DFT results

Q: What does GGA-PBEsol give for a 2D sheet of Ge3H?
A: The lattice constant a is 4.021 Å and the separation of the outermost nuclei along the surface normal is 10.37 Å.